PBEsol predicts that Zr6ScGa2O3 in C2/m has a formation enthalpy of -1.4 eV atom⁻¹. r2SCAN+D3(BJ) predicts that Sc3BiSe4Cl4 in Cm has a formation enthalpy of -1.8 eV atom⁻¹. r²SCAN predicts that Al3As2Sb in P3m1, No. 156 has a formation enthalpy of -0.5 eV atom⁻¹. r²SCAN gives Al3In2Sb4As in R3m, No. 160 a formation enthalpy of -0.3 eV atom⁻¹. rev-vdW-DF2 predicts that Sr3CaS4 in Pm-3m has a formation enthalpy of -2.3 eV atom⁻¹. HSE06 gives MoWNb2C4 in Cm, No. 8 a formation enthalpy of -0.2 eV atom⁻¹. PET-OMAD-S (machine-learned potential) gives AgMgSb in P6_3mc, No. 186 a formation enthalpy of -0.2 eV atom⁻¹. MACE-MPA-0 (machine-learned potential) gives PbSn2Si5 in Cm, No. 8 a formation enthalpy of 0.2 eV atom⁻¹.